* amorphous SiO2 surface with 4.1 OH groups per nm², band of the bend of OH bonded to Si (mixed with the Si-O stretch of OH bonded to Si; motion of the slab's own bonds; the 2nd highest in wavenumber of 3 such; one mode per cell) at the reacting site before the step O-H* + O-Si(nPr)Cl2* → (O)2Si(nPr)Cl* + HCl (earlier: Si(nPr)Cl3 binds at O-H and loses Cl as HCl), cell area 1.5 nm²: DFT (PBEsol) (remark: not checked against measurements; one small patch, and a learned potential made the glass; rough, from few k-points) infrared intensity (per cell, summed over both in-plane directions) 92 km/mol